r²SCAN on HSE06 geometries gives the Ca_Al–Si_Al complex in α-Al2O3 (charge +1, spin 1/2, about C1 symmetry, nucleus: Ca with 6 O at 2.06 to 2.36 Å, part of the defect, 4.07 Å from the atom with the most spin) a quadrupole coupling eQVzz/h of ⁴³Ca of -4.97 MHz and a net spin on the atom (in its Voronoi cell) of 0.015 electrons.